Relaxed structures from a DFT study of these cases:
- solid Y(hmds)(C5Me5)2; molecular crystal, hypothetical packing copied from the La analogue
- gaseous Y(hmds)(C5Me5)2; hypothetical packing copied from the La analogue

They can include metastable forms, forms that only their symmetry keeps from distorting, and reference structures, such as a clean host or a free molecule. Many lattices were held, and may come from another functional.

The crystal (YSi2C26H48N), relaxed in rev-vdW-DF2 with the lattice free:
{"group": "P-3", "cell": {"a": 17.393, "c": 15.699}, "sites": [["C", "6g", 0.0086, 0.1675, 0.2816], ["C", "6g", 0.0166, 0.4929, 0.8114], ["C", "6g", 0.0275, 0.8843, 0.8764], ["C", "6g", 0.029, 0.1779, 0.1931], ["C", "6g", 0.0544, 0.5203, 0.3764], ["C", "6g", 0.06, 0.4953, 0.2135], ["C", "6g", 0.0618, 0.7038, 0.9118], ["C", "6g", 0.065, 0.7011, 0.55], ["C", "6g", 0.0763, 0.9038, 0.6802], ["C", "6g", 0.0841, 0.7489, 0.2895], ["C", "6g", 0.0862, 0.2306, 0.3266], ["C", "6g", 0.0908, 0.4995, 0.2985], ["C", "6g", 0.1017, 0.2349, 0.421], ["C", "6g", 0.103, 0.8311, 0.1003], ["C", "6g", 0.1197, 0.2469, 0.1833], ["C", "6g", 0.1224, 0.4912, 0.1572], ["C", "6g", 0.1226, 0.8445, 0.2659], ["C", "6g", 0.125, 0.3501, 0.8447], ["C", "6g", 0.1261, 0.5006, 0.0619], ["C", "6g", 0.1574, 0.4075, 0.61], ["C", "6g", 0.1726, 0.4985, 0.2948], ["C", "6g", 0.1924, 0.4942, 0.2072], ["C", "6g", 0.2, 0.6515, 0.6226], ["C", "6g", 0.2283, 0.7045, 0.8582], ["C", "6g", 0.2325, 0.7209, 0.1701], ["C", "6g", 0.2329, 0.5148, 0.3696], ["H", "6g", 0.002, 0.6399, 0.5647], ["H", "6g", 0.0042, 0.5783, 0.184], ["H", "6g", 0.0059, 0.7173, 0.9063], ["H", "6g", 0.0142, 0.105, 0.0775], ["H", "6g", 0.015, 0.7211, 0.3118], ["H", "6g", 0.0184, 0.5196, 0.6189], ["H", "6g", 0.0299, 0.1225, 0.7041], ["H", "6g", 0.0345, 0.6321, 0.9206], ["H", "6g", 0.0411, 0.1885, 0.4559], ["H", "6g", 0.0446, 0.5222, 0.874], ["H", "6g", 0.0466, 0.8326, 0.0695], ["H", "6g", 0.0504, 0.1255, 0.8491], ["H", "6g", 0.0505, 0.7557, 0.5446], ["H", "6g", 0.064, 0.8473, 0.4355], ["H", "6g", 0.0658, 0.4972, 0.0357], ["H", "6g", 0.0666, 0.862, 0.9134], ["H", "6g", 0.071, 0.523, 0.7646], ["H", "6g", 0.0711, 0.5906, 0.3758], ["H", "6g", 0.0719, 0.9055, 0.6103], ["H", "6g", 0.0821, 0.5102, 0.4357], ["H", "6g", 0.0827, 0.7607, 0.1097], ["H", "6g", 0.0828, 0.7082, 0.2354], ["H", "6g", 0.0857, 0.6911, 0.4865], ["H", "6g", 0.0882, 0.2798, 0.8259], ["H", "6g", 0.0924, 0.7351, 0.973], ["H", "6g", 0.0996, 0.3854, 0.806], ["H", "6g", 0.1053, 0.2384, 0.6953], ["H", "6g", 0.1073, 0.3371, 0.6007], ["H", "6g", 0.1086, 0.3547, 0.9118], ["H", "6g", 0.1208, 0.7393, 0.3416], ["H", "6g", 0.1257, 0.3015, 0.4484], ["H", "6g", 0.1342, 0.4333, 0.6623], ["H", "6g", 0.1353, 0.4496, 0.0289], ["H", "6g", 0.1408, 0.2988, 0.0534], ["H", "6g", 0.1517, 0.5815, 0.6359], ["H", "6g", 0.1587, 0.4438, 0.5518], ["H", "6g", 0.1826, 0.5657, 0.0426], ["H", "6g", 0.1894, 0.6735, 0.2187], ["H", "6g", 0.1896, 0.7281, 0.1226], ["H", "6g", 0.1933, 0.6316, 0.8546], ["H", "6g", 0.2077, 0.4584, 0.4146], ["H", "6g", 0.2262, 0.6552, 0.5576], ["H", "6g", 0.23, 0.7009, 0.3487], ["H", "6g", 0.242, 0.5726, 0.407], ["H", "6g", 0.2542, 0.7241, 0.9236], ["H", "6g", 0.2561, 0.6719, 0.6669], ["H", "6g", 0.2651, 0.689, 0.1363], ["H", "6g", 0.2699, 0.556, 0.8152], ["N", "6g", 0.104, 0.72, 0.7312], ["Si", "6g", 0.1529, 0.7282, 0.6338], ["Si", "6g", 0.1548, 0.7512, 0.8283], ["Y", "6g", 0.0416, 0.3354, 0.242]]}

A free molecule (26 C, 48 H, 1 N, 2 Si and 1 Y atoms), relaxed in rev-vdW-DF2:
78
pbc="F F F"
H 2.096 0.587 3.35
H 3.727 -0.081 3.192
H 3.396 1.572 2.65
H 3.944 2.46 0.74
H 3.481 2.472 -0.976
H 4.895 1.552 -0.447
H 2.83 -2.95 2.253
H 1.671 -1.892 3.079
H 1.111 -3.021 1.83
H 2.785 0.779 -2.842
H 4.253 -0.143 -2.485
H 2.796 -0.987 -3.033
H 1.831 -2.735 -2.097
H 1.04 -3.306 -0.615
H 2.788 -3.539 -0.84
H 1.938 3.119 2.377
H 1.111 4.62 1.944
H 2.347 3.957 0.864
H 0.418 4.546 -2.031
H 1.128 3.004 -2.528
H 1.922 3.985 -1.28
H -1 3.27 3.389
H 0.067 1.862 3.48
H -1.681 1.637 3.277
H -2.563 3.458 -2.037
H -2.663 1.695 -2.17
H -1.317 2.569 -2.928
H -3.176 1.097 1.752
H -3.782 2.423 0.743
H -3.416 0.841 0.017
H -0.365 -0.864 2.601
H -2.075 -0.589 3.001
H -1.272 -2.098 3.478
H -4.241 -1.14 1.042
H -4.228 -2.712 0.208
H -4.182 -2.652 1.982
H -0.384 -4.179 1.012
H -1.919 -4.5 0.185
H -1.859 -4.479 1.96
H -3.464 -0.939 -3.503
H -4.064 -1.79 -2.064
H -3.717 -0.056 -1.977
H -0.398 -3.643 -2.422
H -1.546 -3.202 -3.712
H -2.143 -3.896 -2.192
H 0.592 -0.894 -3.037
H -0.146 0.632 -2.457
H -0.774 -0.142 -3.876
N -1.227 -1.273 -0.257
C 2.979 0.557 2.688
C 3.866 1.839 -0.161
C 1.923 -2.333 2.103
C 3.151 -0.163 -2.398
C 1.952 -2.834 -1.008
C 1.52 3.68 1.529
C 0.944 3.651 -1.652
C -0.828 2.26 2.974
C -1.962 2.53 -2.037
C -3.077 1.571 0.766
C -1.355 -1.352 2.669
C -3.817 -2.155 1.066
C -1.467 -3.99 1.052
C -3.368 -1.006 -2.405
C -1.39 -3.214 -2.619
C 2.673 0.029 1.315
C 3.039 0.609 0.066
C 2.174 -1.288 1.057
C 2.74 -0.336 -0.964
C 2.227 -1.518 -0.347
C 0.434 2.932 0.815
C 0.143 2.972 -0.577
C -0.674 2.319 1.481
C -1.168 2.427 -0.767
C -1.676 2.034 0.503
C -0.363 -0.373 -2.879
Si -1.926 -2.153 1.042
Si -1.599 -1.471 -1.918
Y 0.339 0.345 0.005

A free molecule (26 C, 48 H, 1 N, 2 Si and 1 Y atoms), relaxed in rev-vdW-DF2:
78
pbc="F F F"
H 2.352 -3.244 -0.622
H 1.526 -4.725 -0.121
H 1.251 -4.069 -1.743
H -2.14 -4.28 -1.854
H -0.68 -3.759 -2.71
H -2.121 -2.718 -2.682
H 0.85 -3.727 2.804
H 2.137 -2.933 1.88
H 1.156 -1.997 3.026
H -3.559 -1.373 -1.054
H -3.895 -2.867 -0.166
H -3.821 -1.323 0.701
H -2.688 -0.977 2.551
H -1.053 -0.899 3.23
H -1.985 -2.41 3.323
H -1.803 -1.104 -4.069
H -2.008 0.613 -4.451
H -2.698 -0.045 -2.961
H -1.049 3.298 -1.415
H -2.225 2.372 -2.368
H -0.962 3.31 -3.184
H 0.051 -2.247 -4.123
H 1.564 -2.501 -3.226
H 1.553 -1.485 -4.673
H 2.844 2.445 -1.011
H 1.292 3.214 -0.633
H 2.034 3.441 -2.233
H 3.344 -1.126 -1.919
H 3.553 -0.132 -3.369
H 3.769 0.592 -1.767
H 2.267 -0.893 0.769
H 3.257 0.545 0.39
H 3.523 -0.397 1.868
H 2.637 3.314 1.279
H 1.936 3.559 2.894
H 3.487 2.714 2.726
H 0.907 -0.286 4.132
H 1.011 1.424 4.581
H 2.498 0.471 4.394
H -3.374 2.408 0.311
H -2.375 1.144 -0.389
H -3.282 0.825 1.108
H -0.235 4.442 2.072
H -1.88 4.613 1.425
H -0.523 4.246 0.334
H -1.124 2.604 4.136
H -2.083 1.144 3.805
H -2.791 2.758 3.548
N 0.097 1.195 1.337
C 1.394 -3.789 -0.691
C -1.505 -3.403 -2.081
C 1.118 -2.795 2.272
C -3.356 -1.903 -0.108
C -1.754 -1.543 2.678
C -1.819 -0.099 -3.628
C -1.167 2.668 -2.307
C 0.967 -1.755 -3.774
C 1.86 2.705 -1.426
C 3.157 -0.121 -2.336
C 2.744 0.012 1.203
C 2.493 2.847 2.264
C 1.489 0.634 3.978
C -2.69 1.585 0.577
C -0.943 4.038 1.329
C 0.229 -3 -0.163
C -1.025 -2.785 -0.802
C 0.123 -2.519 1.182
C -1.891 -2.132 0.131
C -1.187 -1.993 1.367
C -0.528 0.225 -2.931
C -0.246 1.483 -2.308
C 0.683 -0.525 -2.966
C 1.132 1.505 -1.949
C 1.702 0.253 -2.335
C -1.867 2.163 3.452
Si 1.593 1.188 2.171
Si -1.254 2.201 1.663
Y 0.008 -0.319 -0.346
